First-principles data

r2SCAN+U run on monoclinic SrLaNiRuO6 [Pc, monoclinic] finished: maximum local magnetic moment = 1.68 μB, spontaneous magnetization = 0.00 T, min(E_non-FM) − E_FM = -19 meV per magnetic atom